According to MS-B86bl, GePbC (space group I4$_1$md) (remark: doubtful: the cell's symmetry or starting geometry may have kept it from a lower structure) has a density of states N(E) averaged over approximately E$_F$ ± 0.4 eV of 0.439 states/eV per atom.

According to r2SCAN, TaN (space group P$\bar{6}$2m) has a density of states N(E) averaged over approximately E$_F$ ± 0.4 eV of 0.102 states/eV per atom.